Calculated properties

DFT (r2SCAN) run on TiSi in Pnma, N trapped at a vacancy of Si, N next to 5 Ti finished: shortest N-Ti interatomic distance = 1.91 Å, off-center displacement of N from the vacancy at the nearest ideal Si site = 0.80 Å